First-principles data

| Formula | Symmetry | Case | Method | Remark | Result |
|---|---|---|---|---|---|
| orthorhombic Fe₅Co₃ | Cmmm | +1.5% biaxial strain in the (001) plane, other dimensions held | SevenNet-0 (machine-learned potential) | doubtful: it relaxed to a cell whose proportions differ from the given one's by over 8% | E(ε) − E(0) 4.395 meV/atom; average in-plane normal stress (+ tensile, − compressive) 4.411 GPa |
| Sr2NCl | R-3m | -3% biaxial strain in the (0001) plane | PET-MAD-S 1.6 (machine-learned potential) | - | E(ε) − E(0) 15.98 meV/atom; average in-plane normal stress (+ tensile, − compressive) -3.829 GPa |
| monoclinic ordered Sn₀.₅Ge₁.₅SiN₄ | Pm | +3.6% biaxial strain in the (001) plane, other dimensions held | r2SCAN | - | E(ε) − E(0) 34.76 meV/atom; average in-plane normal stress (+ tensile, − compressive) 12.66 GPa |
| rhombohedral Ti₅Al₂C₃ | R3̄m | -2% biaxial strain in the (0001) plane | MACE-MPA-0 (machine-learned potential) | - | E(ε) − E(0) 13.04 meV/atom; average in-plane normal stress (+ tensile, − compressive) -8.233 GPa |
| trigonal Hf₂TiN₃ | P3̄m1 | +4.5% biaxial strain in the (0001) plane, other dimensions held | PET-OMAD-S (machine-learned potential) | - | E(ε) − E(0) 68.39 meV/atom; average in-plane normal stress (+ tensile, − compressive) 21.12 GPa |
| ilmenite-type LiNbO₃ | - | -2.25% biaxial strain in the (0001) plane | PET-OMAD-S (machine-learned potential) | - | E(ε) − E(0) 10.78 meV/atom; average in-plane normal stress (+ tensile, − compressive) -7.229 GPa |
| ordered In₀.₇₅Ga₀.₂₅Se₀.₇₅S₀.₂₅ | - | freestanding sheet, +0.75% biaxial strain in its plane | PBEsol | - | E(ε) − E(0) 0.779 meV/atom; mean in-plane stress (σ_xx + σ_yy)/2 (negative in compression) 0.555 N/m |
| monoclinic Ti₃NiSi₄ | Pm | -4.5% biaxial strain in the (100) plane | MACE-MPA-0 (machine-learned potential) | - | E(ε) − E(0) 35.58 meV/atom; average in-plane normal stress (+ tensile, − compressive) -8.789 GPa |
| SnGe3O8 | Cmmm | -4.5% uniaxial strain along [001] | rigid-ion Morse (force field) | - | E(ε) − E(0) 30.83 meV/atom; tension-positive uniaxial stress -22.61 GPa |
| monoclinic ordered Ba₀.₅Sr₀.₅TiO₃ | Cm | +5.4% shear strain between [100] and [010] | PBE | - | E(ε) − E(0) 2.333 meV/atom; shearing stress 1.552 GPa |
| tetragonal Fe₉Pt₂Pd | P4/mmm | +4.5% biaxial strain in the (100) plane, other dimensions held | EAM (force field) | - | E(ε) − E(0) 44.05 meV/atom; average in-plane normal stress (+ tensile, − compressive) 11.85 GPa |
| Ga3Al3P2As4 | P3m1 | +3.38% shear strain between [1-100] and [0001] | PET-OMat-S (machine-learned potential) | - | E(ε) − E(0) 2.729 meV/atom; shearing stress 1.166 GPa |
| trigonal Zr₂MoN₃ | P3̄m1 | +2% biaxial strain in the (0001) plane, other dimensions held | PET-OMAD-S (machine-learned potential) | - | E(ε) − E(0) 15.81 meV/atom; average in-plane normal stress (+ tensile, − compressive) 10.87 GPa |
| GeSb₂Te₄ | - | freestanding sheet, +1.5% biaxial strain in its plane | PBE | - | E(ε) − E(0) 2.933 meV/atom; mean in-plane stress (σ_xx + σ_yy)/2 (negative in compression) 1.518 N/m |
| TiCo6Ge6 | P6/mmm | -2.4% biaxial strain in the (11-20) plane | PBEsol | doubtful | E(ε) − E(0) 21.18 meV/atom |
| Ga4PAs3 | Pc | +3% biaxial strain in the (010) plane | PET-OMat-S (machine-learned potential) | - | E(ε) − E(0) 17.50 meV/atom; average in-plane normal stress (+ tensile, − compressive) 3.860 GPa |
| monoclinic ordered MoReS₂.₅Se₁.₅ | Pm | +1.6% uniaxial strain along [010] | PBE+D3(BJ) | - | E(ε) − E(0) 2.047 meV/atom; tension-positive uniaxial stress 2.109 GPa |
| rhombohedral TiSi₃O₈ | R3m | -4.5% uniaxial strain along [1-100] | PET-OMat-S (machine-learned potential) | - | E(ε) − E(0) -7.668 meV/atom; tension-positive uniaxial stress -1.275 GPa |
| ZnP2O6 | Cc | +2% uniaxial strain along [100] | CHGNet 0.3.0 (machine-learned potential) | - | E(ε) − E(0) 1.015 meV/atom; tension-positive uniaxial stress 1.144 GPa |
| cubic Laves phase MgZn₂ | - | -3% biaxial strain in the (001) plane | PBEsol | doubtful | E(ε) − E(0) 14.92 meV/atom |
| monoclinic ordered SnS₁.₂₅Se₀.₇₅ | Cm | -1% biaxial strain in the (001) plane | PET-OMat-S (machine-learned potential) | - | E(ε) − E(0) 1.384 meV/atom; average in-plane normal stress (+ tensile, − compressive) -0.894 GPa |
| trigonal InGa₂Al₃N₆ | P3m1 | -1.6% biaxial strain in the (11-20) plane | MACE-MPA-0 (machine-learned potential) | - | E(ε) − E(0) 6.204 meV/atom; average in-plane normal stress (+ tensile, − compressive) -5.249 GPa |
| monoclinic Ga₆AsSb₅ | Cm | -1% biaxial strain in the (001) plane | r2SCAN | - | E(ε) − E(0) 2.315 meV/atom; average in-plane normal stress (+ tensile, − compressive) -1.278 GPa |
| Pd2Cu3 | P4/mmm | +3.38% shear strain between [110] and [001] | PET-MAD-S 1.6 (machine-learned potential) | - | E(ε) − E(0) 4.406 meV/atom; shearing stress 3.288 GPa |
| Ba2SrTi3O9 | Cmmm | +2% biaxial strain in the (001) plane | PBEsol | - | E(ε) − E(0) 10.00 meV/atom; average in-plane normal stress (+ tensile, − compressive) 6.541 GPa |
| monoclinic ordered Ge₀.₁₂₅Si₀.₈₇₅ | Pm | +2.4% uniaxial strain along [001], other dimensions held | PET-MAD-S 1.6 (machine-learned potential) | - | E(ε) − E(0) 5.879 meV/atom; tension-positive uniaxial stress 3.749 GPa |
| Na2Te | Fm-3m | +2.4% uniaxial strain along [111], other dimensions held | PW91 | - | E(ε) − E(0) 1.608 meV/atom; tension-positive uniaxial stress 0.788 GPa |
| Ti₄AlN₃ MAX phase | - | +1.2% uniaxial strain along [11-20] | PET-MAD-S 1.6 (machine-learned potential) | - | E(ε) − E(0) 1.531 meV/atom; tension-positive uniaxial stress 3.667 GPa |
| C15b Laves phase MgCu₄Sn | - | +0.75% uniaxial strain along [110] | PET-OMAD-S (machine-learned potential) | - | E(ε) − E(0) 0.344 meV/atom; tension-positive uniaxial stress 1.027 GPa |
| rhombohedral ordered Hg₀.₅Zn₀.₅Se | R3m | -1% biaxial strain in the (0001) plane | Stillinger-Weber (force field) | - | E(ε) − E(0) 1.787 meV/atom; average in-plane normal stress (+ tensile, − compressive) -1.136 GPa |
| rhombohedral AlB₄N₄P | R3m | -0.75% biaxial strain in the (0001) plane | MACE-MPA-0 (machine-learned potential) | - | E(ε) − E(0) 1.344 meV/atom; average in-plane normal stress (+ tensile, − compressive) -3.628 GPa |
| trigonal ordered In₀.₅Ga₀.₅N | P3m1 | +1.2% uniaxial strain along [1-100] | PBE | - | E(ε) − E(0) 1.104 meV/atom; tension-positive uniaxial stress 2.221 GPa |